r2SCAN meta-GGA gives PrMgGa (space group P-62m) a CIE L* of 82, an a* value of -3, a CIELAB yellow-blue coordinate b* of 7 and a chroma in the CIE L*a*b* colour space of 8.
r2SCAN meta-GGA gives MgTaSn (space group P4/nmm) a CIE L* of 75, an a* value of 0.00, a CIELAB yellow-blue coordinate b* of 2 and a chroma in the CIE L*a*b* colour space of 2.
r2SCAN meta-GGA gives Mn6Si2B (space group P-62m) a CIE L* of 77, an a* value of 1, a CIELAB yellow-blue coordinate b* of 6 and a chroma in the CIE L*a*b* colour space of 6.
r2SCAN meta-GGA predicts that Zr2NiSiP (space group P63/mmc) has a CIE L* of 73, an a* value of 2, a CIELAB yellow-blue coordinate b* of 3 and a chroma in the CIE L*a*b* colour space of 4.
r2SCAN meta-GGA gives CaIrAl (space group Pbcm) a CIE L* of 77, an a* value of -1, a CIELAB yellow-blue coordinate b* of 4 and a chroma in the CIE L*a*b* colour space of 4.
r2SCAN meta-GGA predicts that ZrAgZn (space group C2/m) has a CIE L* of 79, an a* value of 0.00, a CIELAB yellow-blue coordinate b* of 2 and a chroma in the CIE L*a*b* colour space of 2.
r2SCAN+rVV10 gives La6As3P2Te (space group C2/m) a CIE L* of 63, an a* value of 2, a CIELAB yellow-blue coordinate b* of 0.00 and a chroma in the CIE L*a*b* colour space of 2.
r2SCAN meta-GGA gives Nb2PtAu (space group I4/mmm) a CIE L* of 81, an a* value of 2, a CIELAB yellow-blue coordinate b* of 9 and a chroma in the CIE L*a*b* colour space of 10.